First-principles data

Crystal	Symmetry	System	measured	Functional	Remark	Result
Ni₅Co₅Y₂	Pmmm, orthorhombic	-	-	PBEsol	-	density of states within about 0.4 eV of the Fermi level 1.257 states/eV per atom; spin polarisation near the Fermi level -52.13 %; largest spin moment on one atom 1.488 μB
Al₂Cu₃Ni₃	R3m, rhombohedral	platinum incorporated on the copper sublattice (next to 4 Al, 1 Cu and 3 Ni), substitution level 1/12	-	LDA	-	density of states within about 0.4 eV of the Fermi level 0.539 states/eV per atom
Sc2Ir3Rh3B4	P2/m	-	-	SOGGA11	-	density of states within about 0.4 eV of the Fermi level 0.387 states/eV per atom
Ni₂Ti₃Si₄	C2/m, monoclinic	silver incorporated on the nickel sublattice, substitution level 1/8	-	r2SCAN	-	density of states within about 0.4 eV of the Fermi level 0.491 states/eV per atom
B2 PdMn	Pm3̄m, cubic	-	PdMn (P4/mmm): ordered moment 4.4 μB (for Mn, neutron diffraction)	v2-sregTM	not the ground state	density of states within about 0.4 eV of the Fermi level 0.506 states/eV per atom; spin polarisation near the Fermi level -39.12 %; largest spin moment on one atom 3.999 μB
AlIr₂HfSr	I4̄m2, tetragonal	-	-	r2SCAN	-	density of states within about 0.4 eV of the Fermi level 0.489 states/eV per atom
In₂Au	P31m, trigonal	-	-	PBEsol	-	density of states within about 0.4 eV of the Fermi level 0.415 states/eV per atom
Ru₆CaP₄	P6̄m2, hexagonal	neutral vacant ruthenium site (11-fold site), 33 atoms per supercell	-	r2SCAN	-	density of states within about 0.4 eV of the Fermi level 0.553 states/eV per atom